Computed values

At the GAM level, In substituting for Al (8-fold site) in RuRh2Al3 (space group P4/mmm) (1 in 12) (remark: doubtful: it includes the strain energy of another functional's geometry) shows a substitution energy of 1.60 eV.

According to DFT (PBEsol), Cd substituting for Mo in scheelite-type BaMoO4 (space group I41/a) (1 in 4) has a substitution energy of 12.77 eV.

At the r2SCAN+D3(BJ)-ATM level, an As-for-P substitution (As_{P}) in PNO (space group P3_2) (site fraction 1/18) (remark: doubtful: it includes the strain energy of another functional's geometry) shows a substitution energy of 3.40 eV.

According to DFT (PBEsol), a Ni-for-Pd substitution (Ni_{Pd}) (4-fold site) in Sn4IrPd3La2 (space group C222) (site fraction 1/9) has a substitution energy of 0.67 eV.

According to r2SCAN+D3(BJ)+SOC, a Nb-for-Hf substitution (Nb_{Hf}) (site 1 of 2) in TaZrHf2S8 (space group P2/m) (site fraction 1/4) has a substitution energy of 2.21 eV.

According to DFT (PBEsol), In substituting for Pb (next to 1 Se and 5 Te) in Pb4SeTe3 (space group P-1) (1 in 16) has a substitution energy of 0.46 eV.

At the DFT (r2SCAN) level, a Sn-for-Ga substitution (Sn_{Ga}) (site 3 of 3) in Ga3ZnY4 (space group Pmm2) (site fraction 1/12) shows a substitution energy of -0.23 eV.

According to hybrid DFT (HSE06), a Pt-for-Cu substitution (Pt_{Cu}) in chalcopyrite CuBSe2 (space group I-42d) (site fraction 1/10) has a substitution energy of 1.32 eV.

According to TM, a Sb-for-Ir substitution (Sb_{Ir}) in Ir3Ba2O9 (space group I23) (site fraction 1/6) (remark: doubtful: it includes the strain energy of another functional's geometry) has a substitution energy of -3.16 eV.

At the hybrid DFT (HSE06) level, Zn substituting for Mg in Mg2In9Ga (space group P4/mmm) (1 in 4) shows a substitution energy of 0.54 eV.

At the DFT (PBEsol) level, a Li-for-Fe substitution (Li_{Fe}) in FeB (space group Cmcm) (site fraction 1/12) shows a substitution energy of 0.55 eV.

At the AM05 level, a Sb-for-Sn substitution (Sb_{Sn}) in Sn2AlLa9 (space group P4/mmm) (site fraction 1/4) (remark: doubtful: it includes the strain energy of another functional's geometry) shows a substitution energy of -0.52 eV.

According to DFT (r2SCAN), a Na-for-Ca substitution (Na_{Ca}) (9-fold site) in CdCu2Ca5 (space group Fmmm) (site fraction 1/20) has a substitution energy of 0.61 eV.

At the DFT-LDA level, a Ga-for-Mn substitution (Ga_{Mn}) in MnCuYTe3 (space group Cmcm) (site fraction 1/6) (remark: doubtful: it includes the strain energy of another functional's geometry) shows a substitution energy of -0.65 eV.

According to DFT (r2SCAN), a Ni-for-Fe substitution (Ni_{Fe}) in Fe2O3 (space group R-3c) (site fraction 1/16) (remark: doubtful: the cells may be in different spin or electronic states, so their differences needn't come from the stated change) has a substitution energy of -3.88 eV.

According to DFT (r2SCAN), a Ta-for-Zr substitution (Ta_{Zr}) in AgPtZrMg (space group F-43m) (site fraction 1/8) has a substitution energy of 1.38 eV.

At the rVV10 level, Co substituting for Ru in Ru2Al3 (space group I4/mmm) (1 in 10) (remark: doubtful: it includes the strain energy of another functional's geometry) shows a substitution energy of 0.42 eV.

At the hybrid DFT (HSE06) level, a B-for-C substitution (B_{C}) (5-fold site) in Hf2Al2Ti2C5 (space group R-3m) (site fraction 1/15) shows a substitution energy of 1.73 eV.

According to PET-OMat-S (machine-learned potential), Pb substituting for In (6-fold site) in Pt2In3 (space group P-3m1) (1 in 18) has a substitution energy of 0.92 eV.

At the DFT-LDA level, Ge substituting for N in Al3NP2 (space group Imm2) (1 in 9) (remark: doubtful: it includes the strain energy of another functional's geometry) shows a substitution energy of 4.45 eV.

According to MACE-MPA-0 (machine-learned potential), Tl substituting for In in Rb2NaInI4 (space group P2/m) (1 in 4) has a substitution energy of -0.43 eV.

At the DFT (PBEsol) level, a Tl-for-In substitution (Tl_{In}) in delafossite InAgO2 (site fraction 1/7) shows a substitution energy of 2.42 eV.

According to SevenNet-0 (machine-learned potential), a Cd-for-Si substitution (Cd_{Si}) in SiO2 (space group I-42d) (site fraction 1/16) has a substitution energy of 9.97 eV.

At the hybrid DFT (HSE06) level, a Cl-for-Se substitution (Cl_{Se}) in Zn7S4Se3 (space group R3) (site fraction 1/6) shows a substitution energy of 1.84 eV.